DFT results

Q: What does r2SCAN+rVV10 give for Bi3SbSe6 in R3m, rhombohedral?
A: The volume is 29 Å³/atom.